At the r2SCAN ΔSCF on r2SCAN+rVV10 geometries level, a surface Hf atom (bonded to 6 O, and to S of the adsorbate; 3.3 Å below the adsorbate-free surface's top heavy atom) beside intact adsorbed BuSH on non-crystalline HfO2 carrying 6.7 OH per nm² of surface (at a coverage of 0.84/nm²) (remark: its lab check passed, but had no case like this; one small patch, and a learned potential made the glass; its calibration, in a metal, may not carry over; less sure for a transition metal in a compound) shows a core-level Hf 4f7/2 binding energy (from the vacuum level of the adsorbate-free surface, calibrated to one measured line) of 20.73 eV.